Simulation summary

## triclinic B₂Cd₇F₈S₆ (P1), no spin
r2SCAN+rVV10 results
formation energy per atom: -1.76 eV atom⁻¹